Calculated properties

We ran optB88-vdW on Mg5Zn2O7 in R-3m (ε_[11-20] = -2.25%, uniaxial) and found that its computed E_gap is 3.41 eV.